crystal & symmetry & case & functional & lattice parameter a [Å] & cell parameter along the b axis [Å] & unit-cell edge length c [Å] & theoretical density [g cm⁻³] & mean nearest-neighbour distance [Å] & shortest Rb–neighbor distance in the first coordination shell [Å] \\
\hline
Rb2KCs3Cl3Br3 & Cmm2 & +2.4% (010) biaxial strain & PBE & 6.044 & 17.35 & 8.583 & 3.523 & 3.534 & 3.492 \\